Calculated properties

In the lab, CuCr2O4 (I41/amd) shows a saturation moment per atom of 0.071 μB (tetragonally distorted normal spinel, approximate value). With HSE06+D3, we obtain for CuCr2O4 (I41/amd) a net magnetization of 0.00 μB per atom.
With r2SCAN+rVV10, we obtain for MgHgSi2As4 (I-4) a net magnetization of 0.00 μB per atom.
Calculations on Sr(OH)2·H2O (Pmc21) with r2SCAN+rVV10 yield a net magnetization of 0.00 μB per atom.
Calculations on MoSi2-type Ti2Zn with r²SCAN yield a net magnetization of 0.00 μB per atom.
With r²SCAN, we obtain for ordered Hf0.5Ti0.5Ru (Fm-3m) a net magnetization of 0.00 μB per atom.
Calculations on P4RuSi4 (P1) with r²SCAN yield a net magnetization of 0.00 μB per atom.
With r²SCAN, we obtain for ordered Rb0.5Na2.5Hg (Immm) a net magnetization of 0.00 μB per atom.
With r²SCAN, we obtain for YZrCo6B4 (P6/mmm) (remark: the magnetic order is undecided) a net magnetization of 0.05 μB per atom.